Calculated properties

## Cs2Pd3Te4 [Fmmm]
r2SCAN+rVV10 results
number of electrons in occupied 5p states per Te atom: 4.5
band center ε_5p − E_VBM of occupied Te states: -2.69 eV

## CsRbGa2As2O7 [Imm2]
r2SCAN meta-GGA results
average volume of cesium atoms by Bader partitioning: 37.2 Å³
average volume of rubidium atoms by Bader partitioning: 29.3 Å³
average volume of gallium atoms by Bader partitioning: 9.3 Å³
average volume of arsenic atoms by Bader partitioning: 20.4 Å³
average volume of oxygen atoms by Bader partitioning: 17.3 Å³